DFT results

## NbPt (space group P4/mmm)
TM results
volume per atom: 15.9 A^3/atom

## Sr2Fe2OS2Br2 (space group I4/mmm)
MACE-MPA-0 (machine-learned potential) results
remark: without LO-TO splitting
top zone-centre optical mode: 235 1/cm

## monoclinic Sr2Mg2Ag4Al3In (space group No. 8)
DFT-PBEsol results
density of states within about 0.4 eV of the Fermi energy: 0.415 states/eV per atom
shear modulus (VRH average): 28.85 GPa
Young's modulus (Voigt–Reuss–Hill average): 73.67 GPa
highest Γ-point phonon frequency of the simulation cell: 282.9 1/cm
excess enthalpy over a mechanical mixture of P-3m1 SrMgAg2In2 and P-3m1 SrMgAg2Al2: 2.428 meV atom⁻¹
Poisson's ratio from the Hill-averaged bulk and shear moduli: 0.277

## L1₁-ordered PtCu, under biaxial strain of +1.5% in the (11-20) plane
MEAM (force field) results
volume per atom: 14.0 A^3/atom

## hexagonal Na3Sr3AsSb2 (space group No. 189)
DFT-PBEsol results
heat of formation: -0.85 eV atom⁻¹

## NiS2 (space group P-3m1)
r2SCAN+D3(BJ) results
minimum optical phonon frequency ω_min at the Γ point (imaginary modes negative): 252.5 1/cm

## YScIn2N4 (space group C2/m), -1.2% biaxial strain in the (001) plane
DD-PBE0 results
computed lowest direct band-gap energy E_dir: 2.903 eV

## MnPd7 (space group Fm-3m), on the lattice of MnFe7
hybrid DFT (HSE06) results
total magnetic moment per atom: 0.86 μB per atom